Simulation summary

Compound, Space group, Method, Result
rhombohedral K8H3Br4Cl, "R-3m, #166", r2SCAN+rVV10, n(Cl 3p) per atom summed over filled states 5.8; Cl 3p-band center vs. VBM (occupied states) -2.62 eV
monoclinic Li2PdF4, "P2_1/c, #14", r2SCAN, electron mass parallel to the b-axis 4.5 m_0; effective mass of conduction electrons along a direction inclined 12° to the reciprocal lattice vector a* 41 m_0
CaPt6CuB2, P6/mmm, r2SCAN, density of states at the Fermi level 0.30 per eV per atom
Cs4HI2Br, P2/m, r2SCAN+rVV10, n(Cs 5p) per atom summed over filled states 6.0; Cs 5p-band center vs. VBM (occupied states) -8.14 eV; n(H 1s) per atom summed over filled states 1.6; H 1s-band center vs. VBM (occupied states) -0.08 eV; n(I 5p) per atom summed over filled states 5.7; I 5p-band center vs. VBM (occupied states) -1.58 eV